a Ba3Cl4F4Pb(001) slab (P4mm, #99) was studied in r²SCAN+rVV10, where its surface formation energy equals 0.32 J/m2.

Within r²SCAN+D4, a (001) slab of niobium platinum telluride Nb2PtTe6 (C2/m, #12) is found to have a surface formation energy of 0.22 J/m2.